HSE06 gives oxygen vacancy (V_O) close to the interface between amorphous Al₂O₃ and amorphous SiO₂ (0.5 Å from interface 1 in a-SiO₂, coordinated by 1 Al and 1 Si) (remark: one site in one model; a metastable level; this method missed its lab check) an E_t − E_v (+1/0), a-SiO₂ of 1.97 eV and an E_C − E_t (+1/0, a-SiO₂) of 5.51 eV. HSE06 predicts that an O vacancy near the interface of orthorhombic Hf0.5Zr0.5O2(100) on amorphous SiO2 (3.0 Å into the orthorhombic Hf0.5Zr0.5O2 from interface 1, at a site bonded to 2 Hf + 2 Zr) (remark: one site in one model; this method missed its lab check) has an E_t − E_v (0/-1), a-SiO₂ of 5.69 eV, an E_C − E_t (0/-1, a-SiO₂) of 1.78 eV, a Fermi energy, from the orthorhombic Hf₀.₅Zr₀.₅O₂ VBM, at which charge states -1 and -2 are equally stable of 5.17 eV, a transition level below conduction band of orthorhombic Hf0.5Zr0.5O2 (-1/-2) of 0.39 eV, an E_t − E_v (-1/-2), a-SiO₂ of 5.78 eV and an E_C − E_t (-1/-2, a-SiO₂) of 1.69 eV. HSE06 predicts that a regular Si-Si bond near the interface of SiO2 on Si0.5Ge0.5(001) strained to Si (1.4 Å into the Si0.5Ge0.5 from interface 1, at a site bonded to 1 Ge + 1 O + 2 Si) (remark: one site in one model; one charge is only metastable; this method missed its lab check) has an E_t − E_v (0/-1), a-SiO₂ of 4.86 eV and an E_C − E_t (0/-1, a-SiO₂) of 2.61 eV. HSE06 predicts that an O vacancy near the interface of SiO2 on Si0.75Ge0.25(110) strained to Si (4.7 Å into the amorphous SiO2 from interface 2, at a site bonded to 2 Si) (remark: one site in one model; one charge is only metastable; this method missed its lab check) has an E_t − E_v (+1/0), a-SiO₂ of 1.03 eV and an E_C − E_t (+1/0, a-SiO₂) of 6.44 eV. HSE06+D3(BJ) predicts that a terminal O atom attached to only one Si near the a-SiO₂/monolayer MoS₂ heterointerface (d_int = 0.5 Å (in a-SiO₂, from interface #1)) (remark: one site in one model; a metastable level; includes a wider rearrangement of the stack; not converged with the cell's size; this method missed its lab check) has an E_t − E_v (0/-1), a-SiO₂ of 3.48 eV and an E_C − E_t (0/-1, a-SiO₂) of 3.99 eV. HSE06 gives near-interface Hf interstitial in the m-HfO₂(001)/a-SiO₂ stack (depth of 1.1 Å in amorphous SiO₂ from interface 2, 5 O neighbor(s) in charge state +4, 6 O neighbor(s) in charge state -2) (remark: one site in one model; a metastable level; includes a wider rearrangement of the stack; the defect moves or rebonds away from this site; this method missed its lab check) an E_t − E_v (+2/+1), a-SiO₂ of 5.23 eV, an E_C − E_t (+2/+1, a-SiO₂) of 2.25 eV, a thermodynamic transition level ε(+1/0) referenced to the valence band maximum of monoclinic HfO₂ of 3.64 eV, a (+1/0) defect level below E_C of monoclinic HfO₂ of 2.05 eV, an E_t − E_v (+1/0), a-SiO₂ of 4.25 eV and an E_C − E_t (+1/0, a-SiO₂) of 3.23 eV. HSE06 gives a missing O atom near the interface of SiO₂ with 4H-SiC(11̄00) (4.6 Å from interface 2 in a-SiO₂, coordinated by 2 Si) (remark: one site in one model; one charge is only metastable; this method missed its lab check) an E_t − E_v (-1/-2), a-SiO₂ of 6.21 eV and an E_C − E_t (-1/-2, a-SiO₂) of 1.26 eV. HSE06 predicts that O interstitial defect near the interface between SiO₂ and the underlying Si₃N₄ (depth of 2.4 Å in amorphous Si₃N₄ from interface 1, 2 Si neighbor(s) in charge state 0, 2 Si neighbor(s) in charge state -2) (remark: one site in one model; a metastable level; this method missed its lab check) has an E_t − E_v (-1/-2), a-SiO₂ of 3.90 eV and an E_C − E_t (-1/-2, a-SiO₂) of 3.58 eV. HSE06 gives an O vacancy near the interface of SiO2 on the polar faces of GaN (4.1 Å into the amorphous SiO2 from interface 2, the N face, (000-1), of GaN against SiO2, at a site bonded to 2 Si) (remark: one site in one model; a metastable level; this method missed its lab check) an E_t − E_v (+1/0), a-SiO₂ of 1.84 eV and an E_C − E_t (+1/0, a-SiO₂) of 5.63 eV. HSE06 predicts that a Si dangling bond (backed by three Si, a model of the Pb1 centre) near the interface of SiO2 on Si(001) under 1.5% biaxial compression (1.0 Å into the Si from interface 1) (remark: one site in one model; this method failed its lab check) has an E_t − E_v (0/-1), a-SiO₂ of 4.49 eV and an E_C − E_t (0/-1, a-SiO₂) of 2.98 eV. HSE06 predicts that an O vacancy near the interface of m-ZrO₂(001) on a-SiO₂ (1.5 Å into monoclinic ZrO₂ from interface 1, site bonded to 3 Zr) (remark: one site in one model; this method missed its lab check) has an E_t − E_v (0/-1), a-SiO₂ of 5.44 eV and an E_C − E_t (0/-1, a-SiO₂) of 2.03 eV.